Calculated properties

Q: What does PBE+D3(BJ) give for TaW3S6Te2 (space group P3m1) (+0.75% uniaxial strain along [1-100])?
A: The average Poisson strain is -0.205 %.

Task: estimate the GGA-PBE result for MgZnO2 (space group #156) (+1.6% uniaxial deformation along [0001]).
Answer: average Poisson strain -0.471 %

Q: What does PBE+D3(BJ) give for HfTaS3Se (space group #156) (-0.75% uniaxial deformation along [1-100])?
A: The average Poisson strain is 0.130 %.

Q: What does GGA-PBE give for Ba3HfTi2O9 (space group #123) (-1% uniaxial deformation along [001])?
A: The average Poisson strain is 0.245 %.

Q: What does GGA-PBE give for shandite-type Ni3In2S2 (+3% uniaxial deformation along [0001])?
A: The average Poisson strain is -0.676 %.

Q: What does GGA-PBE give for Si3Ge2Sn (space group P3m1) (+0.5% uniaxial strain along [0001])?
A: The average Poisson strain is -0.094 %.

Task: estimate the GGA-PBE result for O3-type NaRuO2 (-4.5% uniaxial deformation along [0001]).
Answer: average Poisson strain 1.787 %

Q: What does r²SCAN give for ScAlN2 (space group P3m1) (+0.75% uniaxial strain along [0001])?
A: The average Poisson strain is -0.239 %.

Q: What does GGA-PBE give for NiAs-type molybdenum mononitride (-1.2% uniaxial deformation along [0001])?
A: The average Poisson strain is 0.346 %.

Task: estimate the PBE+D3(BJ) result for 2H-tin(IV) sulfide (-3% uniaxial deformation along [11-20]).
Answer: average Poisson strain 0.836 %

Q: What does GGA-PBEsol give for cadmium metastannate (space group #155) (+1.5% uniaxial deformation along [1-100])?
A: The average Poisson strain is -0.573 %.

Q: What does GGA-PBEsol give for Hg4ZnSe5 (space group #160) (-1% uniaxial deformation along [0001])?
A: The average Poisson strain is 0.328 %.

Q: What does GGA-PBE give for TaNbN2 (space group #187) (+2.4% uniaxial deformation along [1-100])?
A: The average Poisson strain is -0.478 %.

Task: estimate the r²SCAN result for HfV4C3 (space group P63/mmc) (+1% uniaxial strain along [0001]).
Answer: average Poisson strain -0.198 %

Task: estimate the GGA-PBE result for Ge3Si (space group #164) (+1.6% uniaxial deformation along [0001]).
Answer: average Poisson strain -0.201 %

Task: estimate the GGA-PBEsol result for Ni2Cu3 (space group #139) (+1% uniaxial deformation along [110]).
Answer: average Poisson strain -0.395 %